HSE06 on r²SCAN+rVV10 geometries run on antipolar orthorhombic ZrO2 (space group Pbca) in which lanthanum substitutes for 3.12% of the cations and chlorine for 1.56% of the anions, fully relaxed, single Zr31LaO63Cl SQS (remark: not checked against measurements) finished: highest filled level relative to the polar Pca21 phase's (aligned at the anions) = -0.09 eV, lowest empty level relative to the polar Pca21 phase's (aligned at the anions) = -0.11 eV
HSE06 on r²SCAN+rVV10 geometries run on Al,V co-doped antipolar orthorhombic Pbca ZrO2 with 3.12% Al and 3.12% V on the cation sites, fully relaxed, single Zr30AlVO64 SQS (remark: not checked against measurements) finished: highest filled level relative to the polar Pca21 phase's (aligned at the anions) = -0.10 eV, lowest empty level relative to the polar Pca21 phase's (aligned at the anions) = -0.14 eV
HSE06 on r²SCAN+rVV10 geometries run on Sr,Nb co-doped antipolar orthorhombic Pbca HfO2 with 3.12% Sr and 6.25% Nb on the cation sites, fully relaxed, single Hf29Nb2SrO64 SQS (remark: not checked against measurements) finished: highest filled level relative to the polar Pca21 phase's (aligned at the anions) = 0.01 eV, lowest empty level relative to the polar Pca21 phase's (aligned at the anions) = 0.03 eV
HSE06 on r²SCAN+rVV10 geometries run on antipolar orthorhombic (Pbca) Hf0.5Zr0.5O2 with Sc on 3.12% of the cation sites and H on 1.56% of the anion sites, stress-free, one quasi-random Zr16Hf15ScO63H cell (remark: not checked against measurements) finished: highest filled level relative to the polar Pca21 phase's (aligned at the anions) = -0.08 eV, lowest empty level relative to the polar Pca21 phase's (aligned at the anions) = -0.17 eV
HSE06 on r²SCAN+rVV10 geometries run on Al-Mo co-doped m-HfO2 (P21/c), 6.25 cat% Al and 3.12 cat% Mo, fully relaxed, single Hf29Al2MoO64 SQS (remark: not checked against measurements) finished: highest filled level relative to the polar Pca21 phase's (aligned at the anions) = 0.07 eV, lowest empty level relative to the polar Pca21 phase's (aligned at the anions) = -0.09 eV
HSE06 on r²SCAN+rVV10 geometries run on (Al, V)-codoped t-HfO2 (P42/nmc) with dopants on 9.38% and 9.38% of cation sites, respectively, fully relaxed, single Hf26Al3V3O64 SQS (remark: not checked against measurements; the tetragonal cell is distorted, and is tetragonal only on average) finished: highest filled level relative to the polar Pca21 phase's (aligned at the anions) = -0.07 eV, lowest empty level relative to the polar Pca21 phase's (aligned at the anions) = 0.41 eV
HSE06 on r²SCAN+rVV10 geometries run on P42/nmc-phase HfO2 whose cation sites are 12.5% Cr and whose O sites are 3.12% vacant, the vacancies compensating the dopant, fully relaxed, single Hf28Cr4O62 SQS (remark: not checked against measurements; the tetragonal cell is distorted, and is tetragonal only on average) finished: highest filled level relative to the polar Pca21 phase's (aligned at the anions) = 0.31 eV, lowest empty level relative to the polar Pca21 phase's (aligned at the anions) = -0.46 eV
HSE06 on r²SCAN+rVV10 geometries run on (Ba, Mo)-codoped t-ZrO2 (P42/nmc) with dopants on 3.12% and 3.12% of cation sites, respectively, fully relaxed, single Zr30BaMoO64 SQS (remark: not checked against measurements) finished: highest filled level relative to the polar Pca21 phase's (aligned at the anions) = -0.19 eV, lowest empty level relative to the polar Pca21 phase's (aligned at the anions) = 0.45 eV
HSE06 on r²SCAN+rVV10 geometries run on Ge-Ce co-doped m-Hf0.5Zr0.5O2 (P21/c), 6.25 cat% Ge and 6.25 cat% Ce, fully relaxed, single Hf14Zr14Ge2Ce2O64 SQS (remark: not checked against measurements) finished: highest filled level relative to the polar Pca21 phase's (aligned at the anions) = -0.05 eV, lowest empty level relative to the polar Pca21 phase's (aligned at the anions) = 0.21 eV
HSE06 on r²SCAN+rVV10 geometries run on P21/c Hf0.75Zr0.25O2 with 3.12% of the cations replaced by Sr, charge-balanced by O vacancies at 1.56% site concentration, fully relaxed, single Hf23Zr8SrO63 SQS (remark: not checked against measurements) finished: highest filled level relative to the polar Pca21 phase's (aligned at the anions) = 0.04 eV, lowest empty level relative to the polar Pca21 phase's (aligned at the anions) = 0.20 eV
HSE06 on r²SCAN+rVV10 geometries run on monoclinic (P21/c) HfO2 with Al on 3.12% and Y on 3.12% of cation sites and compensating vacancies on 1.56% of O sites, fully relaxed, single Hf30AlYO63 SQS (remark: not checked against measurements) finished: highest filled level relative to the polar Pca21 phase's (aligned at the anions) = 0.00 eV, lowest empty level relative to the polar Pca21 phase's (aligned at the anions) = 0.14 eV